Simulation summary

* an O vacancy near the interface of amorphous Al2O3 on β-Ga2O3(-201), 0.8 Å into the β-Ga2O3 from interface 2, at a site bonded to 3 Ga: TASK (remark: one site in one model; a metastable level in HSE06; the same calculation in HSE06 missed its lab check) ε(+1/0) − E_VBM(β-Ga2O3) 2.05 eV